Computed values

monoclinic (NH₄)₂VOF₄·H₂O (P2₁/c, no. 14) by r²SCAN+U+rVV10 → N 2p electron count per atom (filled states) 4.2, centre of gravity of the occupied N 2p states with respect to the top of the valence band -8.33 eV, H 1s electron count per atom (filled states) 0.4, centre of gravity of the occupied H 1s states with respect to the top of the valence band -8.48 eV, V 3d electron count per atom (filled states) 2.9, centre of gravity of the occupied V 3d states with respect to the top of the valence band -3.29 eV
triclinic Fe₄Ti₂O₉ (P-1, no. 2) by r²SCAN+U → B/G ratio 2.68, vl 7.66 km s⁻¹, sound velocity vT (shear mode) 3.82 km s⁻¹, average speed of sound 4.29 km s⁻¹, Debye temperature (ΘD) 584 K, κph,min 1.8 W/(m K)
AlVO4 (C2/m) by hybrid DFT (HSE06) → calculated Eg (direct) 3.93 eV, bandgap calculated with spin–orbit coupling (SOC) 3.87 eV
Cs2KYbBr6 (Fm-3m) by r²SCAN+rVV10 → centre of gravity of the occupied Yb 4f states with respect to the top of the valence band -1.59 eV, Br 4p electron count per atom (filled states) 5.5, centre of gravity of the occupied Br 4p states with respect to the top of the valence band -1.01 eV
monoclinic Pd₅B₂ (C2/c, no. 15) by DFT (r2SCAN) → interband imaginary permittivity ε″ at 3 eV 11, interband imaginary permittivity ε″ at 5 eV 6.9
orthorhombic Y₂Al₂GeSi (Amm2, no. 38) by DFT (r2SCAN) → density of states at the Fermi energy 0.27 per eV per atom
cubic Ag₃ZrTe₄ (P-43m, no. 215) by r²SCAN+rVV10 → cell volume per atom 32 Å³ per atom
monoclinic CeGeI₆ (C2/m, no. 12) by r²SCAN+rVV10 → formation energy from the elements -0.9 eV per atom
orthorhombic Rb₂CuMnS₄ (Fddd, no. 70) by r²SCAN+rVV10 shifted to the HSE06 gap → long-wavelength limit of the optical refractive index n∞ 2.89, high-frequency dielectric constant ε∞ 8.37, n at 589 nm 2.21, zero-frequency electronic birefringence Δn(0) 0.844, double refraction for 589 nm light 0.386, direct optical absorption onset E_onset at 1 μm⁻¹ 0.83 eV
Zr5FePb3 (P63/mcm) by DFT (r2SCAN) → magnetic moment per atom 0.1 μ_B/atom
orthorhombic Cs₂HgPb (Cmcm, no. 63) by r²SCAN shifted to the HSE06 gap → calculated absorption edge offset above Eg 0.05 eV, direct optical absorption onset E_onset at 10 μm⁻¹ 1.36 eV, α at 589 nm (direct transitions only) 72 per μm, η_max of an ideal 0.5 μm thick solar cell (direct transitions only) 22.3 %
orthorhombic Sr₃Pd₄Sb₄ (Pmmm, no. 47) by r²SCAN+rVV10 → mean interband ε″ (800–2500 nm) 17
monoclinic Ca₂In₂Ga (C2/m, no. 12) by DFT (r2SCAN) → interband imaginary permittivity ε″ at 3 eV 13, interband imaginary permittivity ε″ at 5 eV 4.8
Mg2ZrPt5 (I4/mmm) by DFT (r2SCAN) → density of states at the Fermi energy 0.33 per eV per atom
KLuBeS3 (Cmcm) by DFT (r2SCAN) → K 3p electron count per atom (filled states) 6.0, centre of gravity of the occupied K 3p states with respect to the top of the valence band -13.01 eV, Lu 5d electron count per atom (filled states) 1.9, Lu 4f electron count per atom (filled states) 14, centre of gravity of the occupied Lu 4f states with respect to the top of the valence band -3.57 eV, S 3p electron count per atom (filled states) 4.8
orthorhombic Pb₅ZnGa₆S₁₅ (Ama2, no. 40) by r²SCAN shifted to the HSE06 gap → refractive index na at 589 nm 2.87, b-axis refractive index at 589 nm 2.79, refractive index along the c axis at 589 nm 2.80